First-principles data

SiO2(101) (α-cristobalite, 4.9 single silanols/nm²), band of the Si-O stretch of O bonded to Hf and Si (mixed with the rock of CH3 bonded to C; one mode per cell) at the reacting site after the step O-HfCl3* + iPrOH → O-HfCl2(OiPr)* + HCl (earlier: HfCl4 binds at O-H and loses Cl as HCl), 1.6 nm² per periodic cell by rev-vdW-DF2 (remark: such values missed their lab check in r2SCAN+rVV10; the product may have lower forms) → harmonic frequency 1024 cm^-1